Task: estimate the r2SCAN result for In on Ta's site in amorphous Ru50Ta50 (mean over sites) (remark: this method missed its lab check; a learned potential made the glass; only 2 sites gave a value; sites were chosen for an easy hop of the host's atom).
Answer: difference in vacancy-mediated diffusion activation energy from Ta self-diffusion, taken as barrier difference less vacancy binding energy -0.69 eV